{"compound": "YFe11Si", "space_group": "P4/nmm", "method": "PBEsol", "remark": "the magnetic order is undecided", "net magnetic moment μ [Bohr magnetons per atom]": 1.59}
{"compound": "intermetallic Nb2MoIn", "space_group": "P4/nmm", "method": "r²SCAN", "mean atomic volume [Å3/atom]": 18.8}